Q: What does r2SCAN+D3(BJ) give for Sn₂ZrS₂Se₄ (C2/m) (at a pressure of 2 GPa)?
A: The cell volume per atom is 23.8 Å³ per atom.

Q: What does r²SCAN give for ordered Si₀.₅Ge₀.₃₇₅Sn₀.₁₂₅ (R3m)?
A: The cell volume per atom is 22.7 Å³ per atom.

Task: estimate the N12 result for ordered Ba₀.₅Sr₀.₅CuSi (P3̄m1).
Answer: cell volume per atom 22.7 Å³ per atom

Q: What does LDA give for antiperovskite AlLa₃N?
A: The cell volume per atom is 24.8 Å³ per atom.